First-principles data

Compound & Symmetry & Case & Theory & Remark & Result & expt. \\
\hline
VMoSe2Te2 & P3m1 & - & r2SCAN+rVV10 & - & E_f -0.6 eV per atom & - \\
TiHf3O8 & C2/m & -2.4% biaxial strain in the (001) plane & DFT (PBEsol) & - & εs 56 & - \\
AgAsSe2 & R3m & - & PBE0 & - & calculated band gap 1.1 eV & AgAsSe2 (rocksalt (B1), Fm-3m): band gap 0.9 eV \\
CuPd2V & I4/mmm & - & DFT (PBEsol) & - & average DOS within approximately ±0.4 eV of the Fermi level 0.784 states/eV per atom; arithmetic mean of the Voigt and Reuss shear moduli 89.71 GPa; E_VRH 233.6 GPa; largest local spin magnetic moment μ_spin 1.061 μ_B; ν_VRH 0.302; longitudinal wave velocity of the polycrystalline aggregate 5.569 km/s & - \\
InV4C2Sb & P-6m2 & - & HISS+SOC & - & calculated band gap 0.0 eV & - \\
MnNi5Sn2N2 & I4/mmm & - & HSE06 hybrid DFT & doubtful: the cell and its end members may not have kept one structure & energy relative to the composition-weighted average of Mn3SnN and Ni3SnN in their Pm-3m forms -11.57 meV atom⁻¹ & - \\
CoFeMn2Ba2P4 & C222 & at 9 GPa & HSEsol+SOC & - & average DOS within approximately ±0.2 eV of the Fermi level 0.366 states/eV per atom & - \\
GaAlMg3Se6 & R3m & +3% uniaxial strain along [1-100], other dimensions held & r2SCAN+D3(BJ) & without LO-TO splitting & top zone-centre optical mode 359 cm-1 & - \\
Ni2RhNb & P4/mmm & - & r2SCAN meta-GGA & - & average volume per atom 13 Å^3/atom & - \\
SrBa2Cl6 & P-62m & - & r2SCAN+D3(BJ) & without LO-TO splitting & top zone-centre optical mode 234 cm-1 & - \\
LiCl2 & P-1 & - & DFT (PBEsol) & without LO-TO splitting & top zone-centre optical mode 441 cm-1 & - \\
TlHgF6 & P-1 & - & r2SCAN+D3(BJ) & - & average volume per atom 15 Å^3/atom & - \\